Calculated properties

Crystal & Space group & Case & Theory & Remark & Result \\
\hline
SiO2 on diamond(111) & - & O atom (bonded to 2 Si at 1.60 Å with an angle of 153°; 4.9 Å into the amorphous SiO2 from the interface) in a stack & hybrid DFT (HSE06) & one small model of the interface & ground-state intrinsic atomic orbital (IAO) charge on the oxygen atom -0.92 e \\
surface decomposition of SiH3I* to SiH3* + I* on the Si termination of TiSi2(111) in the C54 phase & - & - & r2SCAN+rVV10//rev-vdW-DF2 & not checked against measurements; a pose with a barely broken bond is lower & ΔE of reaction with adsorbates at infinite separation -0.74 eV \\
GeNb3S6 & P63/mcm, no. 193 & r2SCAN structure & hybrid DFT (HSE06) & - & Fermi velocity averaged over the Fermi surface 4.59 ×10⁵ m/s \\
HfO2:Ti (Pca2₁, Ti on 6.25% of cation sites) & - & (111) film at +2% biaxial strain, one quasi-random Hf30Ti2O64 cell, single domain, axis 1 the long one and 3 along the polarization as counted from fluorite & DFT (r2SCAN) & not checked against measurements & effective d33 of a film clamped by its substrate, along the film normal -1.88 pm/V \\
amorphous InGaZnO4 (cooled at 270 K/ps) & - & O atom (bonded to 1 Ga and 2 Zn; 2.50 Å from the defect) at interstitial H (charge +1; as a hydroxyl; nearest metals Zn at 2.6 Å, In at 2.6 Å, In at 2.7 Å, Ga at 3.4 Å and Ga at 3.4 Å) & HSE06 on r2SCAN geometries & such values missed their lab check; a learned potential made the glass & nuclear quadrupole coupling constant C_Q of ¹⁷O 5.30 MHz \\
N-doped amorphous In-Zn-O (one N_O, In:Zn = 1:3) & - & at an O site originally bonded to Zn at 1.95 Å, Zn at 1.99 Å, Zn at 2.04 Å, In at 2.08 Å & DD-PBE0 & a learned potential made the glass; not checked against measurements, and a related check on crystals missed; a single hole may be bound too weakly; one site in one model; may include the glass's own relaxation & effective U of the defect -0.42 eV \\
slab model of the orthorhombic Pca21 Hf0.5Zr0.5O2 (011) surface (free-standing, 6 cation layers) & - & polar axis c, Hf and Zr in alternate planes, 1×2 cell, with 1 × (O²⁻ added on the positive face and O²⁻ taken off on the negative face) per 75 Å² cell & one-shot HSE06 on r2SCAN+rVV10 orbitals and geometries & not checked against measurements & γ_surf (mean of both faces) 1.51 J/m2; ΔE vs. bulk monoclinic (P21/c) 653.8 meV per cation; relative energy of the parent bulk polymorph, referenced to bulk monoclinic P21/c 66.1 meV per cation; surface charge-pair formation energy E_f with respect to the clean film (per pair, negative when favoured) -2.082 eV; ionisation energy minus that of the adsorbate-free film (taken from the bulk valence band edge, mean of both sides) -0.61 eV \\
surface reaction MoO2I2* + Zn* ⟶ MoO2I* + ZnI* on the Mo(110) slab & - & - & harmonic transition-state theory on rev-vdW-DF2 & this method missed its lab check on barriers; a bond is so stretched that an adsorbate may be little more than its pieces; the barrier may be too low, as DFT didn't follow the whole path & log10 of the reverse reaction rate per site in s⁻¹ at unit coverages and 300 °C 1.6 \\
amorphous Ta2O5 with 4.7 OH/nm² & - & reaction AcOH → OAc* + H* (by O-H scission; AcOH = acetic acid), 1.27 nm² cell & optB88-vdW//r2SCAN+rVV10 & r2SCAN+rVV10 missed its lab check on barriers; one patch of a glass that a learned potential made; the slab has a lower form & activation energy from the adsorbed state 0.37 eV; E_TS − E(separated reactants) -1.22 eV \\
amorphous In2O3 & - & In atom (bonded to 6 O at 2.10 to 2.27 Å), defect-free, quenched sample 1 & r2SCAN with semicore states & such values missed their lab check, which had only other elements; a learned potential made the glass & ¹¹⁵In quadrupole coupling C_Q (eQV_zz/h) -95 MHz \\
CaAl4 & I4/mmm, no. 139 & 0.2 at.% excess Al & r2SCAN + transition-state theory with r2SCAN vibrations & this method missed its lab check on diffusion in compounds; a lower path may exist & E_a of Al net-transport diffusivity (not tracer) at 300 °C, ∥ c 1.19 eV; log10 D_Al (cm²/s) at 100 °C, ∥ c, net transport, not tracer -18.2; log10 D_Al (cm²/s) at 300 °C, ∥ c, net transport, not tracer -12.6; log10 D_Al (cm²/s) at 400 °C, ∥ c, net transport, not tracer -11.1; frequency factor D_0 for net transport of aluminum along c, as distinct from tracer diffusion 0.007 cm²/s; V_a of D_Al parallel to the c-axis (net-transport diffusivity, not tracer) -0.12 atomic volumes \\
neutral Ti atom interacting with a neutral Xe atom in vacuum & - & lowest electronic state found, the interaction energy over the bare nuclei's repulsion & scalar-relativistic r2SCAN & not checked against measurements; r2SCAN's free Ti atom has a configuration that isn't the lowest in CCSD(T) & Coulomb screening function at an internuclear distance of 1.6 Å 0.00196; Coulomb screening function at an internuclear distance of 1.8 Å 0.00109; Coulomb screening function at an internuclear distance of 2 Å 0.000578; Coulomb screening function at an internuclear distance of 2.2 Å 0.000292; Coulomb screening function at an internuclear distance of 2.4 Å 0.000138; Coulomb screening function at an internuclear distance of 2.6 Å 5.84e-05 \\
CH3C(CH2)N on a NiSi(010) surface terminated by both Ni and Si atoms (indexed with b < a < c) & - & - & rev-vdW-DF2 & - & closest C(ads)–Si(surf) contact 2.00 angstrom; closest N(ads)–Si(surf) contact 1.84 angstrom; d_C–H of the adsorbed species 1.10 angstrom; largest C-C bond length inside the adsorbate 1.50 angstrom; d_C–N of the adsorbed species 1.32 angstrom \\
the gas-phase reaction Zr(MeCp)(OMe)3 → Zr(MeCp)(OMe)2 + OMe & - & - & r2SCAN-D4//PBE0-D3(BJ) & not checked against measurements & bond dissociation enthalpy, ΔH_298 421.8 kJ mol⁻¹ \\
gas-phase reaction AlH2(EtCp) → AlH + cyclo[C(CH2CH3)CHCH2CHCH] & - & - & RPBE//PBE0-D3(BJ) & the same calculation in ωB97M-V missed its lab check & ΔH_298K of reaction 168.0 kJ mol⁻¹ \\
gas-phase ion-pair formation e⁻ + SbHMe2 → SbMe2⁺ + H⁻ + e⁻ & - & - & CCSD(T)//ωB97X-D3(BJ) & not checked against measurements & thermochemical threshold at 0 K 9.57 eV \\
monoclinic HfO2 & P21/c & Cd on Hf's site, net spin 1 μB at charge +1 and 0 μB at charge 0 & HISS & the same atoms are lower as another defect; the carrier changes its orbital on the way; the host also self-traps holes; from an extrapolated curve; such barriers missed their lab check, and real ones can be far lower & classical hole capture barrier at charge 0 from the configuration coordinate diagram 0.01 eV \\
Si site occupied by Ti in a stack of amorphous SiO2 between two Ru(0001) contacts with an extra 1.1 O per nm² & - & 2.6 Å from the electrode's outer plane at interface 1, at a site bonded to 4 O, 10.5×10¹³ per cm² & hybrid DFT (HSE06) & one site in one model; another form of the defect shifts it differently; run without spin; only its sign was checked against measurements & electron barrier shift (positive for an increase in effective work function) 0.24 eV \\
niobium arsenide & I41md, no. 109 & free-standing (100) nanofilm (thickness 0.69 nm), 4 atomic layers, 300 K, current along [001] & PBEsol on rescaled r2SCAN geometries & not checked against measurements; a slightly lower magnetic state may exist & ballistic conductance divided by width (G_b/W) 2.24 G₀/nm; ballistic conductance per unit area 0.252 ×10¹⁵ S/m²; (G_bal/A)/(G_bal/A)_bulk 11.3; σ/σ_bulk in the constant relaxation time approximation with τ = τ_bulk 8.68 \\
Si dangling bond back-bonded to three O atoms near the interface of SiO2 on Si0.5Ge0.5(001) strained to Si & - & 3.2 Å into the amorphous SiO2 from interface 2 & hybrid DFT (HSE06) & one site in one model; shallow levels aren't counted & charge state stable throughout the band gap of Si0.5Ge0.5 0.00 e \\
F⁻-induced Si–O bond scission in the SiO2 model cluster SiF3-OSiH3 in water & - & 3 further explicit waters, etchant at 1 mol/L, associative path & r2SCAN-D4/SMD//B3LYP-D4 & this method missed its lab check & ΔG_TS4 relative to the sum of the isolated reactants (Si-O scission, T = 25 °C) -6.5 kJ mol⁻¹; Gibbs free energy change from the separated reactants to the product complex at 25 °C -27.8 kJ mol⁻¹ \\
gas-phase reaction SiH2(CH3)2 → Si(CH3)2 + H2 & - & - & RPBE//PBE0-D3(BJ) & the same calculation in ωB97M-V missed its lab check on main-group barriers & activation enthalpy at 298 K (one step) 244.5 kJ mol⁻¹ \\
aqueous Si–O hydrolysis (cluster: Si(OSiH3)(OH)2-OSiH3, model for: SiO2, reagent: H2O, assisting species: H3PO4) & - & 3 further explicit waters, etchant at 1 mol/L, associative path & ωB97M-V/C-PCM//B3LYP-D4 & this method missed its lab check & Gibbs free energy of the reactant complex relative to the separated reactants at 25 °C 26.0 kJ mol⁻¹; free energy of TS1 (Si–O formation with H transfer) relative to the isolated reactants at 25 °C 73.9 kJ mol⁻¹; Gibbs free energy of the first intermediate (adduct) relative to the separated reactants at 25 °C 58.3 kJ mol⁻¹; G(INT2, adduct) − G(separated reactants) at 25 °C 88.5 kJ mol⁻¹; Gibbs free energy change from the separated reactants to the product complex at 25 °C 33.9 kJ mol⁻¹ \\
the gas-phase dissociation HfH(iPr)3 → Hf(iPr)3 + H & - & - & PBE0-D3(BJ)//ωB97X-D3(BJ) & not checked against measurements & bond cleavage energy at 0 K 3.45 eV \\